DFT results

compound; space group; system; functional; remark; surface energy [J/m²]
YIrBi(10-10) surface; P-62m; 19.7 Å thick layer; HSE; doubtful: it includes the strain energy of another functional's geometry; 1.1
B2 LiTl(110) surface; -; 21.7 Å thick layer; GGA-PBEsol; doubtful; 0.5
Ir2B3(10-10) surface; P6_3/mmc; 10.7 Å thick layer; LDA; doubtful: it includes the strain energy of another functional's geometry; 2.1
MgCd4Se2Te3(11-20) surface; R3m; 4.5 Å thick layer; GGA-PBEsol; -; 0.3
LuFeNO(110) surface; P4/mmm; 4.6 Å thick layer; r²SCAN; doubtful: it includes the strain energy of another functional's geometry; 0.8
Rb2UO4; I4/mmm; (100) surface, 8.7 Å film; PET-OMat-S (machine-learned potential); -; 0.5
Pt3Au(110) surface; Pmmm; 6.9 Å thick layer; AM05; doubtful: it includes the strain energy of another functional's geometry; 1.9
BaCa6(10-10) surface; R-3; 9.5 Å thick layer; r²SCAN; doubtful: it includes the strain energy of another functional's geometry; 0.5
Nb3W3Mo2(100) surface; Immm; 9.0 Å thick layer; optB88-vdW; doubtful: it includes the strain energy of another functional's geometry; 3.0
Pt4Au(101) surface; I4/m; 10.0 Å thick layer; optPBE-vdW; doubtful: it includes the strain energy of another functional's geometry; 1.9
Ca2Ni(001) surface; Cmcm; 4.0 Å thick layer; GGA-PBEsol; -; 0.7
AgSn2Se3(010) surface; Immm; 8.6 Å thick layer; GGA-PBEsol; -; 0.3